Within LAK on r²SCAN geometries, a Ga atom (neighbours O at 1.84, 1.85, 1.86 and 1.87 Å; nearest metal Ga at 2.93 Å; 2.75 Å from the defect) at interstitial H (charge 0; as H on metal; nearest metals Ga at 1.8 Å, Ga at 2.3 Å, Ga at 2.7 Å, Ga at 3.0 Å and Ga at 3.0 Å) in amorphous form of Ga2O3 (remark: a learned potential made the glass; the isotropic part lacks core polarization; this form is never the stable one in HSE06) is found to have an isotropic hyperfine coupling a_iso of gallium-69 of -64.2 MHz, a ⁶⁹Ga principal hyperfine coupling (smallest in magnitude) of -59.7 MHz, a ⁶⁹Ga hyperfine coupling A_yy (intermediate-magnitude principal value) of -64.3 MHz and a largest-magnitude ⁶⁹Ga A-tensor principal component of -68.6 MHz.
Within LAK on r²SCAN geometries, a Ga atom (neighbours O at 1.87, 1.88 and 1.97 Å; nearest metal Zn at 3.06 Å; 1.84 Å from the defect) with the most spin in its sphere at an O vacancy (charge +1; the missing O was bonded to 1 In, 1 Ga and 2 Zn; nearest metals Ga at 1.8 Å, Zn at 1.9 Å, In at 2.5 Å, Zn at 2.8 Å and Ga at 3.6 Å) in a-InGaZnO4 (cooling rate 3 K/ps) (remark: not checked against measurements; a learned potential made the glass; it may ionize in a larger cell; the isotropic part lacks core polarization; this form is never the stable one in HSE06) is found to have an isotropic hyperfine coupling a_iso of gallium-69 of 2537 MHz, a ⁶⁹Ga principal hyperfine coupling (smallest in magnitude) of 2476 MHz, a ⁶⁹Ga hyperfine coupling A_yy (intermediate-magnitude principal value) of 2477 MHz and a largest-magnitude ⁶⁹Ga A-tensor principal component of 2657 MHz.